Calculated properties

Crystal & Symmetry & Theory & ΔE_f [eV/atom] \\
\hline
PdKF5 & No. 15 & r²SCAN & -2.0 \\